Relaxed structures from a DFT study of a Ge dangling bond (backed by three Ge) near the interface of HfO2 on Ge(001)

They can include metastable forms and reference structures, such as a clean host or a free molecule. Learned potentials proposed many of the starting structures, and made any amorphous part.

A reaction's end (Ge88H4Hf37O86, charge +1, net moment 1 μB), relaxed in r2SCAN:
215
Lattice="11.3521 0 0 0 11.3521 0 -0.0988 -0.4446 27.7928" pbc="T T T"
Ge 0.333 2.428 0.457
Ge 8.148 5.5 0.523
Ge 5.863 7.934 0.483
Ge 11.127 8.726 0.468
Ge 2.646 0.052 0.594
Ge 5.115 3.215 0.643
Ge 3.295 4.97 0.649
Ge 8.821 11.229 0.698
Ge 9.831 6.995 1.679
Ge 7.085 9.762 1.712
Ge 4.205 1.363 1.925
Ge 1.451 4.068 1.937
Ge 4.199 6.882 1.921
Ge 6.931 4.075 2.034
Ge 1.315 9.893 1.975
Ge 10.096 1.377 2.068
Ge 11.3 5.594 3.159
Ge 8.495 8.399 3.241
Ge 5.677 11.218 3.189
Ge 8.505 2.739 3.347
Ge 2.794 8.411 3.258
Ge 2.783 2.664 3.44
Ge 5.644 5.597 3.444
Ge 0.027 11.258 3.516
Ge 7.083 1.259 4.689
Ge 9.923 4.222 4.708
Ge 1.371 6.978 4.656
Ge 4.252 9.839 4.676
Ge 4.216 4.137 4.786
Ge 7.094 7.044 4.761
Ge 9.877 9.8 4.752
Ge 1.427 1.316 4.911
Ge 5.687 2.714 6.126
Ge 2.795 5.597 6.12
Ge -0.015 8.392 6.119
Ge 5.664 8.458 6.149
Ge 8.488 11.251 6.147
Ge 11.325 2.8 6.186
Ge 8.52 5.631 6.159
Ge 2.886 11.231 6.207
Ge 7.093 4.17 7.537
Ge 4.216 7.022 7.537
Ge 4.3 1.333 7.601
Ge 9.896 1.348 7.565
Ge 1.417 4.218 7.585
Ge 9.944 7.026 7.599
Ge 1.405 9.809 7.553
Ge 7.092 9.867 7.58
Ge -0.006 -0.084 8.946
Ge 5.652 5.6 8.935
Ge 5.715 -0.075 9.013
Ge 2.863 2.795 8.97
Ge 8.519 2.802 8.988
Ge 0.018 5.624 9.01
Ge 2.808 8.415 8.988
Ge 8.545 8.49 8.995
Ge 1.418 1.36 10.323
Ge 7.085 7.047 10.313
Ge 7.126 1.376 10.405
Ge 4.251 4.227 10.43
Ge 9.982 4.198 10.415
Ge 4.244 9.851 10.354
Ge 1.386 7.051 10.468
Ge 9.964 9.902 10.47
Ge 2.845 -0.032 11.71
Ge 8.567 5.714 11.722
Ge 5.646 8.411 11.741
Ge 0.046 2.732 11.818
Ge 5.694 2.779 11.802
Ge 8.595 0.054 11.865
Ge 2.782 5.615 11.872
Ge 0.041 8.509 11.948
Ge 7.301 4.133 13.072
Ge 7.04 9.963 13.051
Ge 4.19 1.391 13.169
Ge 4.226 7.024 13.241
Ge 1.387 4.182 13.313
Ge 9.952 7.047 13.335
Ge 1.532 9.991 13.278
Ge 10.062 1.377 13.4
Ge 5.929 5.662 14.286
Ge 5.522 -0.14 14.47
Ge 9.114 3.331 14.548
Ge 8.209 8.436 14.501
Ge 10.901 5.133 14.595
Ge 3.215 8.815 14.596
Ge 2.657 2.566 14.687
O 6.839 7.222 14.731
Ge 0.322 0.138 14.836
O 4.405 10.041 15.284
O 1.493 1.396 15.517
H 6.332 0.525 15.597
H 8.84 5.964 15.681
O 5.929 5.223 16.013
O 3.546 2.869 16.148
O 2.523 8.492 16.146
O 8.544 3.126 16.209
O 8.03 8.862 16.226
O 10.947 10.781 16.233
O 3.081 5.677 16.335
O 8.574 6.001 16.607
Hf 6.501 7.178 16.858
O 0.009 7.994 17.09
O 4.892 8.086 17.203
O 4.312 0.577 17.439
Hf 1.913 6.948 17.377
O 8.08 0.577 17.545
Hf 7.418 4.143 17.514
O 2.099 10.727 17.48
O 5.725 3.041 17.576
Hf 3.962 4.41 17.563
O 0.311 5.664 17.717
Hf 3.981 9.839 17.666
Hf 2.413 1.385 17.772
Hf 6.188 1.114 18.046
Hf 0.33 9.825 17.954
O 2.176 3.399 18.119
Hf 8.134 9.883 18.1
O 6.146 10.312 18.132
Hf 9.964 6.79 18.2
O 5.852 5.669 18.351
O 7.632 7.764 18.453
O 0.487 1.209 18.592
Hf 9.745 1.553 18.609
O 9.922 10.85 18.677
O 2.11 8.458 18.779
O 10.461 3.502 18.896
O 8.357 5.343 18.87
O 2.821 5.727 18.875
O 8.014 2.777 18.976
O 9.967 8.58 19.095
Hf 0.862 4.405 19.263
O 4.068 9.99 19.668
O 2.85 1.163 19.802
O 4.247 3.744 19.904
Hf 6.815 6.518 19.915
O 5.808 0.961 19.963
O 10.428 6.037 20.02
O 0.632 10.252 20.005
O 7.891 10.21 20.14
Hf 9.129 4.129 20.408
O 6.005 8.218 20.518
O 10.062 1.444 20.626
O 1.178 2.946 20.749
Hf 2.48 9.136 20.735
Hf 9.832 9.947 20.716
Hf 0.975 0.927 20.754
Hf 3.428 5.428 20.842
Hf 5.881 10.291 20.773
Hf 4.431 2.079 20.976
O 1.336 5.472 20.995
O 7.929 5.555 21.277
O 3.375 7.379 21.274
O 5.407 5.792 21.422
O 9.437 8.317 21.836
O 10.499 4.336 21.887
O 8.122 3.118 21.957
Hf 10.937 6.602 21.954
O 0.818 8.287 21.977
O 1.946 10.845 22.022
O 4.155 9.566 22.078
O 5.338 0.369 22.348
O 10.721 10.962 22.27
Hf 5.136 7.782 22.398
O 8.08 0.331 22.525
O 3.13 1.777 22.467
O 5.338 3.167 22.598
Hf 1.002 3.905 22.568
O 3.045 4.427 22.565
Hf 9.465 1.678 22.696
Hf 6.811 4.538 22.683
O 6.699 9.29 22.708
O 0.296 1.945 23.13
O 6.735 6.746 23.334
Hf 3.562 -0.123 23.356
O 9.526 6.38 23.432
Hf 0.58 9.753 23.393
O 0.738 5.782 23.498
Hf 8.35 8.141 23.652
Hf 6.713 -0.193 23.917
Hf 3.779 3.239 24.022
O 2.431 9.696 24.215
O 4.553 7.463 24.304
O 9.484 3.348 24.411
O 10.325 8.928 24.39
O 1.712 3.624 24.605
O 7.267 4.642 24.617
O 9.548 0.883 24.661
O 4.906 10.443 24.709
O 2.931 1.353 24.887
O 7.999 9.853 24.89
O 6.921 1.541 24.989
O 4.714 4.72 24.958
O 0.367 -0.302 25.08
Hf 0.935 1.659 25.079
Hf 9.259 5.326 25.101
Hf 6.013 6.28 25.27
Hf 1.396 5.679 25.447
O 8.064 7.004 25.469
Hf 3.615 8.813 25.589
Hf 9.786 10.475 25.597
Hf 8.543 2.244 25.809
O 2.162 7.448 25.79
O 10.938 5.668 26.131
O 10.983 2.302 26.612
O 5.215 7.801 26.642
O 8.569 4.084 26.926
O 2.471 4.777 26.902
O 8.627 0.428 27.017
H 5.495 2.374 27.031
H 0.392 7.92 26.969
O 3.291 9.936 27.216
O 1.483 0.844 27.578
O 6.674 6.027 27.599
O 9.912 9.639 27.601

A reaction's end (Ge88H4Hf37O86, charge +1, net moment 1 μB), relaxed in r2SCAN:
215
Lattice="11.3521 0 0 0 11.3521 0 -0.0988 -0.4446 27.7928" pbc="T T T"
Ge 0.331 2.409 0.465
Ge 8.139 5.486 0.535
Ge 5.852 7.923 0.489
Ge 11.132 8.709 0.462
Ge 2.637 0.024 0.614
Ge 5.111 3.202 0.635
Ge 3.282 4.956 0.632
Ge 8.826 11.208 0.705
Ge 9.835 6.978 1.674
Ge 7.085 9.747 1.712
Ge 4.206 1.348 1.92
Ge 1.452 4.052 1.938
Ge 4.19 6.863 1.92
Ge 6.922 4.058 2.039
Ge 1.308 9.868 1.99
Ge 10.094 1.363 2.076
Ge 11.303 5.58 3.158
Ge 8.5 8.383 3.234
Ge 5.681 11.207 3.186
Ge 2.793 8.391 3.265
Ge 2.788 2.65 3.437
Ge 8.501 2.723 3.351
Ge 5.639 5.582 3.444
Ge 0.027 11.244 3.523
Ge 7.083 1.244 4.692
Ge 9.927 4.206 4.707
Ge 1.373 6.96 4.661
Ge 4.257 9.826 4.673
Ge 4.218 4.121 4.787
Ge 7.101 7.03 4.753
Ge 9.877 9.782 4.751
Ge 1.435 1.301 4.909
Ge 5.69 2.7 6.128
Ge 2.8 5.58 6.122
Ge -0.01 8.381 6.119
Ge 5.678 8.448 6.14
Ge 8.492 11.233 6.146
Ge -0.017 2.787 6.182
Ge 8.525 5.619 6.156
Ge 2.896 11.221 6.207
Ge 7.098 4.159 7.533
Ge 4.233 7.009 7.522
Ge 1.413 9.802 7.549
Ge 4.307 1.324 7.607
Ge 9.907 1.33 7.554
Ge 1.429 4.198 7.589
Ge 9.953 7.011 7.597
Ge 7.097 9.855 7.583
Ge 0.012 -0.084 8.946
Ge 5.655 5.586 8.932
Ge 5.727 -0.082 9.018
Ge 2.874 2.783 8.983
Ge 8.53 2.784 8.97
Ge 0.03 5.61 9.007
Ge 2.831 8.407 8.966
Ge 8.557 8.477 8.991
Ge 1.425 1.358 10.342
Ge 7.089 7.038 10.303
Ge 4.247 9.846 10.349
Ge 7.145 1.373 10.405
Ge 4.263 4.221 10.444
Ge 10.001 4.165 10.398
Ge 1.434 7.026 10.443
Ge 9.981 9.89 10.457
Ge 2.85 -0.044 11.721
Ge 8.543 5.655 11.69
Ge 5.628 8.38 11.73
Ge 0.065 2.744 11.845
Ge 5.718 2.781 11.809
Ge 8.65 0.074 11.856
Ge 2.786 5.596 11.901
Ge 0.113 8.521 11.904
Ge 6.983 10.037 12.95
Ge 7.319 4.118 13.118
Ge 10.192 6.805 13.133
Ge 4.176 1.421 13.155
Ge 4.229 7.016 13.264
Ge 1.555 9.977 13.31
Ge 10.087 1.386 13.425
Ge 1.371 4.203 13.38
Ge 5.952 5.677 14.297
H 9.439 7.896 14.28
Ge 5.507 -0.089 14.455
Ge 9.125 3.315 14.612
Ge 7.993 8.63 14.594
Ge 3.24 8.807 14.634
Ge 2.663 2.577 14.704
O 6.846 7.259 14.715
Ge 10.885 5.113 14.765
Ge 0.342 0.136 14.86
O 4.41 10.079 15.261
O 1.519 1.386 15.526
H 6.367 0.515 15.575
O 5.921 5.226 16.006
O 3.595 2.891 16.124
O 2.575 8.495 16.194
O 10.958 10.781 16.25
O 8.604 3.026 16.265
O 3.086 5.691 16.333
O 7.927 8.948 16.302
O 8.507 5.989 16.649
Hf 6.582 7.139 16.886
O -0.006 7.967 17.027
O 5.013 8.187 17.16
Hf 1.871 6.932 17.369
O 4.365 0.61 17.48
Hf 7.472 4.21 17.46
O 2.124 10.708 17.516
O 8.07 0.536 17.556
O 5.753 3.091 17.561
Hf 3.968 4.413 17.559
O 0.278 5.609 17.627
Hf 4.051 9.883 17.673
Hf 2.419 1.365 17.84
Hf 0.328 9.78 17.96
Hf 6.247 1.208 18.13
O 2.169 3.386 18.096
Hf 9.89 6.721 18.101
Hf 8.13 9.881 18.21
O 5.829 5.702 18.358
O 6.15 10.355 18.366
O 7.645 7.757 18.519
O 0.484 1.206 18.619
Hf 9.731 1.546 18.595
O 9.925 10.848 18.728
O 1.986 8.395 18.814
O 10.43 3.495 18.862
O 8.31 5.281 18.948
O 2.776 5.713 18.869
O 7.98 2.723 18.952
O 9.966 8.556 19.022
Hf 0.829 4.406 19.238
O 4.01 9.961 19.668
O 2.835 1.151 19.843
O 4.229 3.74 19.905
Hf 6.804 6.496 19.947
O 5.807 1.008 20.031
O 10.427 5.996 19.959
O 0.635 10.248 20.004
O 7.935 10.189 20.241
Hf 9.105 4.068 20.419
O 5.984 8.21 20.536
O 10.031 1.542 20.637
O 1.161 2.952 20.73
Hf 2.435 9.122 20.73
Hf 9.884 9.827 20.717
Hf 5.862 10.284 20.746
Hf 0.924 0.935 20.779
Hf 3.396 5.423 20.837
Hf 4.404 2.092 21.011
O 1.309 5.457 20.99
O 7.925 5.527 21.315
O 3.334 7.37 21.291
O 5.38 5.782 21.432
O 9.373 8.226 21.817
O 10.471 4.341 21.895
Hf 10.874 6.56 21.923
O 0.718 8.296 21.936
O 8.08 3.099 21.979
O 1.902 10.837 22.039
O 4.13 9.564 22.071
O 10.677 10.946 22.242
O 5.299 0.356 22.373
Hf 5.104 7.781 22.402
O 3.094 1.771 22.493
O 8.029 0.352 22.582
O 5.307 3.158 22.631
Hf 0.982 3.906 22.553
O 3.026 4.417 22.563
Hf 9.425 1.669 22.694
Hf 6.784 4.531 22.7
O 6.671 9.273 22.741
O 0.276 1.927 23.087
O 6.7 6.729 23.348
Hf 3.528 -0.141 23.358
Hf 0.555 9.74 23.389
O 0.716 5.787 23.486
O 9.501 6.361 23.455
Hf 8.316 8.122 23.665
Hf 6.668 -0.214 23.936
Hf 3.736 3.228 24.038
O 2.405 9.643 24.197
O 4.523 7.449 24.314
O 9.467 3.34 24.423
O 10.288 8.923 24.371
O 1.665 3.615 24.594
O 7.237 4.628 24.639
O 9.575 0.886 24.681
O 4.853 10.429 24.734
O 2.871 1.34 24.899
O 7.976 9.846 24.911
O 6.912 1.509 25.035
Hf 0.876 1.647 25.048
O 4.675 4.707 24.98
O 0.358 -0.331 25.077
Hf 9.229 5.315 25.113
Hf 5.979 6.264 25.277
Hf 1.361 5.669 25.435
O 8.03 6.996 25.481
Hf 3.587 8.796 25.593
Hf 9.767 10.461 25.596
Hf 8.536 2.227 25.824
O 2.132 7.429 25.809
O 10.912 5.665 26.138
O 10.979 2.29 26.625
O 5.191 7.782 26.653
O 8.556 4.064 26.945
O 2.439 4.752 26.895
O 8.632 0.412 27.033
H 5.502 2.357 27.029
H 0.418 7.915 26.97
O 3.27 9.905 27.236
O 1.459 0.802 27.614
O 6.665 6.014 27.619
O 9.913 9.618 27.605

A reaction's end (Ge88H4Hf37O86, charge +1, net moment 1 μB), relaxed in HSE06:
215
Lattice="11.3521 0 0 0 11.3521 0 -0.0988 -0.4446 27.7928" pbc="T T T"
Ge 11.073 8.83 0.411
Ge 0.414 2.472 0.489
Ge 8.185 5.538 0.518
Ge 5.884 7.972 0.492
Ge 2.706 0.055 0.6
Ge 8.758 0.007 0.654
Ge 5.133 3.255 0.668
Ge 3.327 5.03 0.672
Ge 9.845 7.048 1.657
Ge 7.095 9.815 1.708
Ge 4.228 1.39 1.942
Ge 1.313 9.916 1.944
Ge 10.11 1.42 2.043
Ge 1.496 4.105 1.966
Ge 6.962 4.12 2.039
Ge 4.237 6.915 1.953
Ge 11.307 5.627 3.145
Ge 2.785 8.427 3.249
Ge 8.501 8.43 3.229
Ge 5.687 11.236 3.201
Ge 8.521 2.763 3.345
Ge 2.808 2.686 3.459
Ge 5.664 5.613 3.465
Ge 0.021 11.276 3.49
Ge 7.101 1.272 4.684
Ge 9.931 4.246 4.699
Ge 1.374 6.986 4.652
Ge 9.885 9.812 4.742
Ge 4.245 9.852 4.667
Ge 4.237 4.148 4.801
Ge 7.109 7.069 4.761
Ge 1.425 1.323 4.896
Ge 5.697 2.708 6.133
Ge 2.788 5.595 6.126
Ge -0.019 8.39 6.117
Ge 5.652 8.463 6.147
Ge 8.486 11.248 6.149
Ge 11.319 2.805 6.179
Ge 8.521 5.637 6.163
Ge 2.876 11.231 6.205
Ge 7.094 4.166 7.533
Ge 4.208 7.019 7.531
Ge 1.401 9.798 7.545
Ge 4.296 1.326 7.594
Ge 9.893 1.342 7.555
Ge 1.409 4.205 7.586
Ge 9.94 7.022 7.599
Ge 7.08 9.861 7.579
Ge -0.023 -0.112 8.944
Ge 5.633 5.581 8.935
Ge 5.694 -0.089 9.027
Ge 2.849 2.767 8.978
Ge 8.509 2.784 8.994
Ge 0 5.605 9.022
Ge 2.792 8.397 9.001
Ge 8.525 8.472 9.005
Ge 1.402 1.313 10.314
Ge 7.067 7.01 10.307
Ge 7.119 1.351 10.406
Ge 4.232 4.206 10.423
Ge 9.967 4.162 10.416
Ge 4.228 9.825 10.363
Ge 1.369 7.026 10.472
Ge 9.951 9.874 10.469
Ge 8.532 5.675 11.739
Ge 2.795 -0.089 11.756
Ge 0.035 2.672 11.819
Ge 5.669 2.751 11.805
Ge 5.633 8.38 11.759
Ge 8.582 0.018 11.881
Ge 2.746 5.564 11.885
Ge 0 8.461 11.97
Ge 7.272 4.087 13.078
Ge 7.049 9.909 13.06
Ge 4.154 1.367 13.152
Ge 4.2 6.98 13.224
Ge 1.321 4.134 13.3
Ge 9.895 7 13.342
Ge 1.469 9.925 13.328
Ge 10.041 1.341 13.406
Ge 5.913 5.637 14.299
Ge 5.502 -0.173 14.429
Ge 10.803 5.09 14.539
Ge 8.189 8.364 14.545
Ge 9.086 3.299 14.573
Ge 3.185 8.733 14.64
Ge 2.617 2.539 14.691
O 6.792 7.201 14.677
Ge 0.272 0.083 14.934
O 4.361 10.02 15.197
O 1.482 1.338 15.514
H 6.318 0.482 15.554
O 5.875 5.182 15.993
H 11.253 5.328 15.97
O 3.557 2.868 16.086
O 8.615 3.02 16.239
O 2.59 8.444 16.224
O 7.991 8.81 16.239
O 10.893 10.77 16.342
O 3.01 5.628 16.359
O 8.47 5.931 16.665
Hf 6.581 7.105 16.849
O 0.029 7.88 17
O 4.977 8.095 17.117
O 4.319 0.547 17.346
Hf 1.822 6.883 17.427
O 8.092 0.486 17.522
O 5.758 3.021 17.517
Hf 7.463 4.169 17.468
O 2.079 10.632 17.518
Hf 3.963 4.381 17.55
Hf 4.032 9.816 17.555
Hf 2.409 1.277 17.772
O 0.249 5.61 17.901
Hf 6.209 1.1 17.987
O 2.192 3.306 18.089
Hf 0.251 9.676 18.055
Hf 9.827 6.683 18.166
Hf 8.165 9.807 18.171
O 6.094 10.29 18.184
O 5.821 5.626 18.339
O 7.564 7.713 18.52
O 0.475 1.195 18.595
Hf 9.723 1.523 18.57
O 9.84 8.595 18.751
O 2.779 5.646 18.893
O 1.848 8.3 18.893
O 9.845 10.868 18.924
O 8.015 2.708 18.959
O 10.435 3.464 18.97
O 8.295 5.254 18.959
Hf 0.893 4.244 19.283
O 3.943 9.859 19.563
O 2.866 1.105 19.778
O 5.729 0.963 19.875
O 4.229 3.75 19.875
Hf 6.756 6.441 19.925
O 0.658 10.219 20.035
O 7.708 10.174 20.137
O 10.222 6.127 20.166
Hf 9.052 4.045 20.463
O 5.946 8.159 20.525
O 10.045 1.386 20.639
Hf 5.711 10.237 20.585
Hf 0.971 0.838 20.698
Hf 2.408 9.097 20.748
O 1.234 2.865 20.821
Hf 4.417 2.087 20.919
Hf 3.386 5.427 20.85
O 1.232 5.428 21.002
Hf 9.498 10.432 21.029
O 7.83 5.451 21.325
O 3.333 7.349 21.339
O 5.353 5.779 21.464
O 10.439 3.94 21.921
Hf 10.97 6.74 21.931
O 9.518 8.595 21.911
O 8.049 3.04 22.04
O 4.165 9.552 22.034
O 2.009 10.833 22.011
O 0.88 8.32 22.119
O 5.413 0.322 22.236
O 10.912 -0.137 22.354
O 8.347 0.172 22.385
Hf 5.146 7.759 22.404
O 3.202 1.75 22.488
O 5.332 3.146 22.516
O 3.035 4.392 22.536
Hf 1.008 3.899 22.615
O 6.738 9.224 22.737
Hf 9.648 1.881 22.759
Hf 6.761 4.51 22.756
Hf 3.634 -0.123 23.307
O 0.339 2.063 23.38
O 9.532 6.449 23.357
O 6.75 6.702 23.371
Hf 0.601 9.867 23.448
O 0.644 5.733 23.512
Hf 8.372 8.205 23.651
Hf 6.775 -0.201 23.762
Hf 3.844 3.214 23.984
O 4.594 7.495 24.336
O 2.435 9.856 24.307
O 9.521 3.404 24.426
O 10.329 9.063 24.436
O 9.317 0.986 24.631
O 4.989 10.435 24.633
O 1.854 3.697 24.66
O 7.364 4.566 24.714
O 6.737 1.608 24.775
O 4.861 4.731 24.805
O 3.09 1.405 24.922
O 7.978 9.894 24.893
O 0.299 -0.147 25.127
Hf 9.348 5.388 25.059
Hf 1.116 1.726 25.223
Hf 6.069 6.305 25.285
Hf 1.435 5.73 25.441
O 8.112 7.008 25.46
Hf 3.665 8.863 25.569
Hf 9.725 10.628 25.586
Hf 8.269 2.418 25.655
O 2.175 7.52 25.705
O 10.983 5.741 26.146
O 11.187 2.454 26.663
O 5.232 7.811 26.658
O 8.616 4.123 26.948
O 2.56 4.947 26.93
H 0.306 8.027 26.894
O 8.511 0.577 26.997
H 5.503 2.407 27.051
O 3.387 9.942 27.253
O 1.564 0.872 27.61
O 6.71 6.075 27.628
O 9.86 9.763 27.588

A reaction's end (Ge88H4Hf37O86, charge +1, net moment 1 μB), relaxed in HSE06:
215
Lattice="11.3521 0 0 0 11.3521 0 -0.0988 -0.4446 27.7928" pbc="T T T"
Ge 0.35 2.426 0.494
Ge 5.83 7.945 0.522
Ge 11.083 8.759 0.47
Ge 2.648 0.035 0.632
Ge 3.271 4.998 0.627
Ge 8.118 5.514 0.562
Ge 5.094 3.235 0.663
Ge 8.777 11.271 0.722
Ge 9.809 7.008 1.688
Ge 7.067 9.771 1.73
Ge 4.2 1.368 1.938
Ge 1.453 4.078 1.945
Ge 4.179 6.874 1.953
Ge 1.298 9.883 1.992
Ge 10.088 1.387 2.09
Ge 6.912 4.079 2.066
Ge 11.286 5.597 3.156
Ge 8.48 8.402 3.25
Ge 5.666 11.221 3.202
Ge 2.772 8.4 3.278
Ge 2.781 2.671 3.445
Ge 8.493 2.74 3.368
Ge 5.624 5.593 3.472
Ge 0.014 11.254 3.529
Ge 7.074 1.249 4.699
Ge 9.918 4.224 4.714
Ge 1.353 6.962 4.666
Ge 4.241 9.835 4.679
Ge 4.206 4.122 4.804
Ge 7.089 7.042 4.768
Ge 9.866 9.789 4.758
Ge 1.426 1.315 4.911
Ge 5.678 2.696 6.135
Ge 2.774 5.574 6.125
Ge 11.324 8.379 6.123
Ge 5.659 8.454 6.148
Ge 8.475 11.233 6.15
Ge 11.321 2.795 6.184
Ge 8.514 5.626 6.166
Ge 2.885 11.228 6.209
Ge 9.89 1.331 7.545
Ge 7.086 4.154 7.53
Ge 4.215 6.997 7.509
Ge 1.399 9.8 7.539
Ge 4.299 1.317 7.617
Ge 1.409 4.196 7.602
Ge 9.942 7.01 7.609
Ge 7.085 9.852 7.592
Ge -0.011 -0.092 8.926
Ge 5.635 5.574 8.919
Ge 2.811 8.388 8.943
Ge 5.719 -0.09 9.032
Ge 2.857 2.771 8.984
Ge 8.515 2.776 8.963
Ge 0.006 5.602 9.026
Ge 8.542 8.471 9.001
Ge 1.396 1.338 10.325
Ge 7.07 7.016 10.291
Ge 4.23 9.808 10.323
Ge 7.152 1.363 10.414
Ge 9.967 4.147 10.407
Ge 4.256 4.203 10.434
Ge 1.425 7.024 10.443
Ge 9.979 9.887 10.455
Ge 2.811 -0.103 11.671
Ge 8.489 5.621 11.696
Ge 5.611 8.353 11.713
Ge 0.038 2.719 11.835
Ge 5.704 2.756 11.802
Ge 8.669 0.067 11.873
Ge 2.775 5.576 11.881
Ge 0.105 8.519 11.904
Ge 6.978 10.016 12.911
Ge 4.136 1.358 13.066
Ge 7.267 4.096 13.15
Ge 10.144 6.809 13.098
Ge 4.214 6.99 13.247
Ge 1.36 4.17 13.336
Ge 1.533 9.98 13.328
Ge 10.104 1.375 13.47
H 9.418 7.898 14.237
Ge 5.904 5.662 14.335
Ge 5.492 -0.107 14.391
Ge 2.701 2.566 14.607
Ge 9.1 3.306 14.617
Ge 7.946 8.609 14.58
Ge 3.221 8.765 14.607
Ge 10.868 5.095 14.681
O 6.866 7.201 14.721
Ge 0.399 0.158 14.937
O 4.457 10.006 15.205
H 6.351 0.547 15.48
O 1.616 1.401 15.543
O 3.92 3.096 15.679
O 5.892 5.268 16.052
O 3.086 5.618 16.145
O 2.655 8.423 16.192
O 8.631 3.049 16.276
O 7.902 8.916 16.276
O 11.064 10.75 16.328
O 8.529 5.963 16.706
Hf 6.672 7.136 16.919
O 0.179 7.745 16.87
O 5.009 8.032 17.228
Hf 4.113 4.36 17.302
Hf 1.962 6.765 17.324
O 4.363 0.691 17.421
O 2.235 10.616 17.392
O 5.859 3.055 17.479
Hf 7.563 4.219 17.549
Hf 4.194 9.83 17.511
O 8.23 0.533 17.584
O 2.366 3.216 17.836
O 0.347 5.525 17.828
Hf 2.45 1.183 17.924
Hf 0.523 9.533 17.873
O 6.17 10.389 17.887
Hf 6.278 1.157 18.051
Hf 9.974 6.774 18.088
Hf 8.229 9.904 18.207
O 9.95 8.834 18.316
O 6.017 5.634 18.399
O 0.449 1.25 18.639
O 7.693 7.769 18.578
Hf 9.718 1.541 18.709
O 2.982 5.551 18.705
O 1.975 8.21 18.801
O 10.445 3.511 18.934
O 7.977 2.711 19.014
O 8.483 5.271 19.041
Hf 1.002 4.072 19.101
O 4.022 9.845 19.547
O 9.717 11.021 19.454
O 0.905 10.238 19.804
O 5.732 0.889 19.931
O 2.845 1.048 19.889
O 4.279 3.638 19.9
Hf 6.909 6.49 19.984
O 10.375 6.686 20.03
O 7.533 10.104 20.115
Hf 9.101 3.971 20.516
O 5.953 8.14 20.605
Hf 0.842 0.768 20.726
O 1.373 5.289 20.74
Hf 3.451 5.365 20.709
Hf 2.404 9.055 20.677
Hf 5.625 10.222 20.75
O 9.962 1.84 20.806
O 1.166 2.796 20.773
Hf 4.42 2.037 20.991
O 3.337 7.288 21.267
Hf 9.144 10.338 21.283
O 7.927 5.47 21.387
O 5.404 5.739 21.452
O 10.507 4.526 21.828
Hf 10.835 6.726 21.935
O 0.817 8.331 22.025
O 9.343 8.486 21.988
O 1.923 10.829 22.037
O 8.067 3.101 22.134
O 4.077 9.509 22.072
O 10.804 -0.199 22.203
O 5.323 0.301 22.354
Hf 5.059 7.691 22.403
O 8.18 0.236 22.511
O 3.148 1.744 22.525
Hf 1.023 3.97 22.47
O 3.057 4.383 22.463
O 5.337 3.11 22.601
Hf 6.734 4.545 22.763
O 6.689 9.265 22.799
Hf 9.513 1.846 22.854
O 0.21 2.132 23.269
Hf 3.517 -0.126 23.366
O 0.795 5.839 23.406
O 6.681 6.722 23.406
Hf 0.565 9.821 23.379
O 9.501 6.449 23.503
Hf 8.276 8.142 23.782
Hf 6.638 -0.256 23.948
Hf 3.767 3.228 23.979
O 2.365 9.762 24.29
O 4.519 7.485 24.352
O 10.295 9.042 24.418
O 9.421 3.355 24.477
O 1.76 3.693 24.562
O 9.371 0.915 24.709
O 7.249 4.626 24.716
O 4.877 10.442 24.725
O 2.95 1.39 24.927
O 4.724 4.74 24.866
O 0.292 -0.162 25.039
O 6.787 1.537 24.955
O 7.952 9.877 24.986
Hf 0.977 1.76 25.13
Hf 9.229 5.342 25.139
Hf 5.965 6.275 25.323
Hf 1.397 5.71 25.376
O 8.023 6.999 25.551
Hf 3.57 8.814 25.618
Hf 9.763 10.548 25.635
Hf 8.349 2.281 25.824
O 2.109 7.486 25.798
O 10.951 5.664 26.082
O 11.064 2.363 26.658
O 5.162 7.79 26.69
O 2.494 4.847 26.873
O 8.552 4.094 26.982
H 0.32 7.943 26.958
O 8.55 0.506 27.071
H 5.492 2.387 27.055
O 3.307 9.925 27.267
O 1.475 0.813 27.64
O 9.883 9.699 27.628
O 6.637 6.034 27.659
